DFT results

When the neutral V_B defect in B2 Ru2 Th1 in Fddd (30-atom cell, from the pure elements) is calculated with DFT-r2SCAN, the ΔEf is 2.52 eV.
When the neutral V_Cu defect in Cu1 Ga1 I4 in I-4 (30-atom cell, from the pure elements) is calculated with PBEsol+D3(BJ) (remark: doubtful: it includes the strain energy of another functional's geometry), the ΔEf is 0.22 eV.
When the neutral Al_Mo defect in Al1 Mo1 Ti2 in Fm-3m (32-atom cell, from the pure elements) is calculated with DFT (LDA) (remark: doubtful: it includes the strain energy of another functional's geometry), the ΔEf is -0.82 eV.
We ran DFT (LDA) on the neutral He_i defect in Na3PaF8 (sodium octafluoroprotactinate(V)) in I4/mmm (24-atom cell, from the pure elements) (remark: doubtful: it includes the strain energy of another functional's geometry) and found that its ΔEf is 0.10 eV.